tetragonal Sc₅Mg₂Pd₂Au (P4/mbm) by r2SCAN meta-GGA -> reflectance (λ = 450 nm) 53 %, reflectance (λ = 550 nm) 55 %, reflectance (λ = 633 nm) 59 %, reflectance (λ = 650 nm) 59 %
Hf2Zr3In (Pmc21) by r2SCAN meta-GGA -> reflectance (λ = 450 nm) 55 %, reflectance (λ = 550 nm) 58 %, reflectance (λ = 633 nm) 58 %, reflectance (λ = 650 nm) 59 %